DFT results

At the r²SCAN level, a (110)-oriented La₂CoAg surface (P2₁/m) (10.3 Å slab) shows a work function Φ of 2.85 eV.